{"formula": "hydroxylated hexagonal La2O3(0001), with 10.0 OH per nm²", "case": "etch step HF(g) → F (on 1 La) + H (on 1 OH), with the surface's La-O parted (HF splitting its H-F bond, starting over La and O), in-plane cell area of 1.20 nm²", "xc": "r2SCAN+rVV10", "remark": "not checked against measurements; other bonds change too; the surface has many forms, and lower ones may exist; the surface is metastable, as it has a lower form", "ΔE of the same dissociation, separated reactants to lowest-energy product found, bonding not necessarily as in the equation [eV]": -1.89}